Computed values

Task: estimate the HISS result for interstitial H near the Al2O3/As-terminated GaAs(001) interface (8.8 Å into the GaAs from interface 1, the upper As-terminated (001) face of GaAs against Al2O3, bonded to 1 As + 1 Ga at charge +1, bonded to 1 Ga at charge -1) (remark: one site in one model; a metastable level in HSE06; the same calculation in HSE06 missed its lab check).
Answer: transition level above valence band of GaAs (+1/0) 1.45 eV and transition level above valence band of GaAs (0/-1) 0.59 eV